DFT results

Q: What does r2SCAN on a learned potential's geometries give for an additional O atom in a-Ta₅₀N₃₂O₁₈ (average over structural realizations) (remark: a learned potential made the glass; too high, as those sites weren't relaxed in DFT)?
A: The median energy of its other sites above the most stable is 2.23 eV.

Task: estimate the rev-vdW-DF2 result for BH2Cl adsorbed on Co(0001).
Answer: change in zero-point vibrational energy (ZPVE) upon adsorption 0.01 eV, total net Bader charge summed over the adsorbate atoms -0.44 e, adsorbate-induced work function change, one adsorbate per 0.85 nm² -0.20 eV and highest adsorbate normal-mode frequency (harmonic approximation) 1915 cm^-1

Q: What does ωB97M-V//ωB97X-D3(BJ) give for the neutral loss of LaI(OH) from rearranged gaseous LaI₂(OH)⁺ yielding I⁺ (remark: not checked against measurements; includes a large, rough spin-orbit shift)?
A: The dissociation energy D_0 is 5.97 eV.

Task: estimate the DFT-r2SCAN result for Cl on O's site in amorphous In-Zn oxide (In:Zn = 2:1) (charge -1, as a chloride ion, with two electrons trapped near it, with Cl bonded to In at 2.56 Å, In at 2.70 Å, In at 2.83 Å, In at 3.00 Å) (remark: a learned potential made the glass; in a larger cell the conduction band may take its electrons).
Answer: harmonic frequency of the defect's highest localized mode with the host clamped 244 cm^-1 and atoms-in-molecules (AIM) charge on that chlorine atom -0.68 e

Q: What does HSE06 on r2SCAN+rVV10 geometries give for antipolar orthorhombic Pbca HfO₂ with a cadmium cation fraction of 9.38% and a compensating oxygen-vacancy concentration of 4.69% of O sites (0 GPa, Hf₂₉Cd₃O₆₁ quasirandom supercell, single configuration) (remark: not checked against measurements)?
A: The E_HOMO − E_HOMO(polar Pca2_1 phase), anion-aligned is -0.10 eV and the CBO with respect to the polar Pca21 phase, aligned at the anions is 0.14 eV.

Q: What does DFT-HSE06 give for anti-NiAs-type niobium(III) nitride (cell and coordinates from the r²SCAN meta-GGA)?
A: The Sharvin conductance per unit area through the (0001) plane is 0.287 ×10¹⁵ S/m², the Sharvin conductance per unit area through the (101̄0) plane is 0.220 ×10¹⁵ S/m², the Sharvin conductance per unit area through the (112̄0) plane is 0.225 ×10¹⁵ S/m² and the Sharvin conductance per unit area through the (101̄1) plane is 0.241 ×10¹⁵ S/m².

Task: estimate the RPBE//rev-vdW-DF2 result for the decomposition of chemisorbed or physisorbed SiH₂F to surface-bound SiH₂ and F on Ni/Si-terminated NiSi(111) (remark: not checked against measurements).
Answer: ΔE of reaction with adsorbates at infinite separation -0.46 eV

Task: estimate the DFT-r2SCAN result for the (C_O–Hᵢ) defect complex in monoclinic hafnium dioxide (charge +3, at a 3-fold site of O, C1 symmetry, local vibrational mode: the 5th highest of 5, an asymmetric O-C-O stretch) (remark: its lab check passed, but had no case like this).
Answer: ¹²C→¹³C isotope shift of the harmonic frequency for the defect's C atom -21.6 cm^-1

Task: estimate the r2SCAN on HSE06 geometries result for the (Feᵢ–Hᵢ) defect complex in elemental silicon (Si) (charge +1, spin 1, about Cs symmetry, nucleus: H with 2 Si at 1.64 to 1.72 Å, part of the defect, 3.09 Å from the atom with the most spin).
Answer: A_iso(¹H) -56.7 MHz, ¹H dipolar hyperfine coupling T (A∥ = a_iso + 2T) 2.65 MHz and Voronoi spin population of the atom -0.049 electrons

Task: estimate the B2GP-PLYP-D3(BJ)//ωB97X-D3(BJ) result for the gas-phase EI fragmentation pathway SiFClI₂ + e⁻ → SiClI₂ + F⁺ + 2e⁻ (remark: not checked against measurements).
Answer: 0 K thermochemical limit for the reaction 23.57 eV

Q: What does transition-state theory on r2SCAN+rVV10 give for the reaction O-H* + AlMe3 → O-AlMe2* + CH4 (AlMe3 = trimethylaluminium) at a full inhibitor layer of acetic acid (bound by AcOH + OH* → C2H3O2* + H2O; 3.4 per nm²), less one molecule per cell, on amorphous SiO₂ surface with an OH density of 4.1 nm⁻² (10 Pa gas pressure, 1.45 nm² cell) (remark: not checked against measurements; one patch of a glass that a learned potential made; the slab has a lower form; with estimated vibrations)?
A: The Arrhenius parameter Ea for the rate constant from the adsorbed state at 250 °C is 0.67 eV, the log10 of the first-order pre-exponential factor for reaction of the adsorbed species in s⁻¹ at 250 °C is 13.1, the lg(k/s⁻¹) for the reaction starting from the adsorbed state, 250 °C is 6.6, the log10(k_rev/s⁻¹) at 250 °C is -5.0, the Arrhenius desorption energy E_des of the gaseous product, T = 250 °C is 0.04 eV and the log10 A (s⁻¹) for desorption of the gaseous product at 250 °C is 12.9.

Task: estimate the DD-r2SCAN result for interstitial Si in beta-Si3N4 (P63/m) (net spin 0 μB at charge 0 and 1 μB at charge -1) (remark: the spin is unsure; a lower electronic state was found; one vibration describes it poorly; such values missed their lab check).
Answer: S (q = 0, from the q = -1 geometry) 33, effective vibrational quantum ħΩ at charge 0 along the generalized coordinate Q between charge states 0 and -1 35 meV, S (q = -1, from the q = 0 geometry) 48, effective vibrational quantum ħΩ at charge -1 along the generalized coordinate Q between charge states 0 and -1 30 meV, 0 K emission peak width (FWHM) for capture of a CBM electron by the 0 charge state 0.54 eV and emission linewidth at 0 K for hole capture by the -1 charge state 0.42 eV

Q: What does DFT-r2SCAN give for the nearest metal to an H on metal at interstitial H (charge -1) in amorphous 2:1:1 indium-gallium-zinc oxide (remark: such values missed their lab check; a learned potential made the glass; some sites include a lasting rearrangement of the glass; most sites probably have a lower form)?
A: The mean absolute ⁶⁷Zn quadrupolar coupling constant C_Q over 10 sites where that atom is Zn is 19.7 MHz, the lowest absolute value of C_Q(⁶⁷Zn) across 10 Zn-occupied sites is 8.9 MHz, the ⁶⁷Zn NMR quadrupolar coupling magnitude abs(C_Q), highest of 10 Zn sites is 31.1 MHz, the standard deviation (1σ) of the magnitude of the ⁶⁷Zn quadrupolar coupling constant C_Q over 10 Zn sites is 7.7 MHz, the mean abs(C_Q) of ⁷¹Ga for 7 sites with Ga as that atom is 16.1 MHz and the minimum magnitude of C_Q(⁷¹Ga) over 7 such Ga sites is 2.6 MHz.

Task: estimate the ωB97M-V//ωB97X-D3(BJ) result for gaseous GaF3(SMe2) (name: (dimethyl sulfide)trifluorogallium).
Answer: S(3p) character of the hole left by vertical ionisation 68 %, F(2p) character of the hole left by vertical ionisation 14 %, H(1s) character of the hole left by vertical ionisation 10 % and root-mean-square radius of the orbital emptied on vertical ionisation 1.8 Å

Task: estimate the DFT-r2SCAN result for an interstitial O₂ in amorphous InGaZnO_x (In:Ga:Zn = 10:1:1) (void-edge site that at charge 0 holds end-on triplet O₂, distal O not bonded to a metal, proximal O 2.43 Å from In, EF at the conduction band bottom, measured against gas-phase O₂) (remark: a learned potential made the glass; not checked against measurements, and a related check on crystals missed; without dispersion; one site in one model).
Answer: E_form, charge state 0 1.07 eV, E_form, charge state -1 0.84 eV and E_form, charge state -2 0.93 eV

Q: What does RPBE give for Si substituting for Mo at the Σ3 (111)[1-10] symmetric tilt grain boundary in bcc Mo (1 Si per 0.17 nm² of GB, tension ⊥ GB, 0 K, fixed lateral cell, 30-site bicrystal, min. lateral size 4.5 Å, GB–GB distance 14 Å) (remark: not checked against measurements)?
A: The relative difference in ideal tensile strength (segregated minus clean boundary) is -22.5 %.

Task: estimate the ωB97M-V without VV10//ωB97X-D3(BJ) result for gaseous SnH2(SiH3) (name: dihydrido(silyl)tin) (remark: not checked against measurements).
Answer: mean static electronic polarizability ⟨α⟩ 11.8 Å³

Task: estimate the r2SCAN+rVV10//rev-vdW-DF2 result for the reaction MoO(NH)Cl2* → Mo(NH)Cl2* + O* on Mo/N-terminated β-Mo2N(001) (remark: the same calculation in rev-vdW-DF2 missed its lab check; the program warned about an electronic state).
Answer: activation energy from the adsorbed reactant 1.84 eV

Q: What does r2SCAN-D4/SMD//B3LYP-D4 with no outer waters and a literature proton hydration energy give for the aqueous-phase deprotonation step [Zn(C₃H₂O₄)(H₂O)₄] → [Zn(C₃H₂O₄)(OH)(H₂O)₃]⁻ + H⁺ (ligand, in any protonation state: malonate) (remark: the same calculation in ωB97M-V/SMD missed its lab check; the method's mean absolute error on like measurements is 4.0 log units)?
A: The −log Ka at 25 °C is 12.7.

Q: What does detailed balance with unit sticking on optB88-vdW//rev-vdW-DF2 give for SiH₃Br adsorbate on the silicon-terminated (112) face of tetragonal-phase MoSi₂ (remark: the same calculation in rev-vdW-DF2 missed its lab check on binding energies)?
A: The lg(k_des/s⁻¹) at T = 200 °C is 11.0, the lg(k_des/s⁻¹) at T = 300 °C is 11.7 and the lg(k_des/s⁻¹) at T = 400 °C is 12.1.

Task: estimate the r2SCAN+rVV10 result for wurtzite ZnO with 16.7% Mg on the cation sublattice ((0001) film, -3% biaxial strain, Zn₄₀Mg₈O₄₈ SQS cell, homogeneous polarization switching via the h-BN-like structure) (remark: not checked against measurements).
Answer: ΔEsw (switching barrier) 379.3 meV per formula unit and energy difference between the reversed and initial states at fixed dopant positions -0.1 meV per formula unit

Q: What does LAK with a full core hole on r2SCAN geometries give for an O atom (neighbours Ga at 1.84 Å (which has 4 O), In at 2.08 Å (5 O), In at 2.10 Å (5 O)) in amorphous In-Ga oxide (In:Ga = 1:1) (defect-free, quenched sample 3, 1 eV broadening, energy scale calibrated to ZnO's measured peak) (remark: such values missed their lab check; a learned potential made the glass)?
A: The leading-edge position of the O K-edge XAS at σ_abs = 0.25 Mb is 531.85 eV, the spectral centroid Ec of the oxygen K-edge absorption in the range 528 to 548 eV is 538.73 eV, the position of the 1st of 4 absorption peaks at the O K edge is 533.1 eV, the hν at the 2nd of 4 O K-edge absorption maxima is 536.8 eV, the photon energy at the 3rd of 4 O K-edge absorption maxima is 538.8 eV and the energy of the 4th of 4 peaks in the oxygen K-edge X-ray absorption spectrum is 546.4 eV.

Q: What does ωB97M-V//ωB97X-D3(BJ) give for the gas-phase dissociation Ir(hfac)(CO)2⁺ → Ir(hfac)(CO) + CO⁺ (hfac: hexafluoroacetylacetonato) (remark: not checked against measurements)?
A: The dissociation energy D_0 is 8.40 eV.

Task: estimate the LDA + Landauer transport result for the fcc Ir(111) / L10 TiAl(101) junction (bottom → top, 4:2 surface cells, ε_max = 2.5%, close-packed rows ∥) (remark: the same calculation in r2SCAN missed its lab check on sharp joins of pure metals; an idealized interface; its magnetic state is unsure).
Answer: resistance-area product 1.11 fΩ m², 1 − T̄ for electrons incident from the lower Ir (T̄ = mean transmission probability) 72.4 %, mean backscattering probability for electrons from the upper TiAl 41.7 % and area-normalized Landauer conductance 0.5123 ×10¹⁵ S/m²

Q: What does rev-vdW-DF2 give for vacant Ga site in freestanding monolayer GaSe (remark: its spin or shape changed in this method; such values missed their lab check)?
A: The ε(−/2−) − Ev is 2.58 eV, the Ec − ε(−/2−) is -0.72 eV and the (-1/-2) charge transition level relative to the vacuum level is -3.44 eV.

Q: What does r2SCAN with HSE06 band edges give for Ti on Be's site in wurtzite BeO (P63mc) (remark: such peaks were too low in GaN; this method missed its lab check on levels)?
A: The free-to-bound emission peak (radiative hole capture, initial q = 0) is 4.41 eV.

Q: What does r2SCAN ΔSCF give for an N atom (bonded to 6 Ti at 2.02 to 2.16 Å; 3.4 Å from the defect's centre; 2.1 Å into the electrode from the electrode's outer plane) at interstitial H (3.1 Å into the electrode from the electrode's outer plane) in a stack of monoclinic HfO₂(010) slab contacted on both sides by TiN(001) (remark: atoms' shifts narrowly missed their lab check; one small model of the interface; the stack has a lower, rebuilt form)?
A: The N 1s XPS peak position in binding energy (EF = 0, calibrated to one measured peak) is 397.22 eV and the EB(N 1s) − mean EB(N 1s, defect-free electrode interior) is 0.18 eV.

Task: estimate the ωB97M-V//ωB97X-D3(BJ) result for the reaction HfHF₃(g) → HfHF₂(g) + F(g) (remark: not checked against measurements).
Answer: BDE at 0 K 7.13 eV

Task: estimate the rev-vdW-DF2//r2SCAN+rVV10 result for the reaction C6H13S* + H2 → HexSH + H* at a full inhibitor layer of hexanethiol (bound by HexSH → C6H13S* + ½ H2; 6.1 per nm²) on clean W(110) (1.48 nm² surface unit cell) (remark: r2SCAN+rVV10 missed its lab check on layers' densities and losses; the reference surface relaxed to a lower form).
Answer: E(separated products) − E(separated reactants) 1.95 eV

Q: What does DFT-PBEsol give for a 5-atom Ag cluster on bare α-Al2O3(0001) (unreacted with the surface) (remark: the same calculation in r2SCAN+rVV10 missed its lab check; the flat form isn't level)?
A: The energy of the heaped or upright form less the flat-lying form is 0.28 eV.

Task: estimate the rev-vdW-DF2 result for 1,3-CHD/Cu(111) (chd: 1,3-cyclohexadiene).
Answer: change in zero-point vibrational energy (ZPVE) upon adsorption -0.01 eV, total net Bader charge summed over the adsorbate atoms -0.01 e, adsorbate-induced work function change, one adsorbate per 0.9 nm² -1.01 eV and highest adsorbate normal-mode frequency (harmonic approximation) 3083 cm^-1

Task: estimate the ωB97X-D3(BJ) result for gaseous YI3 (name: yttrium triiodide).
Answer: yttrium–iodine distance (centre to ligand) 2.755 Å and bond angle ∠(I–Y–I) 120 deg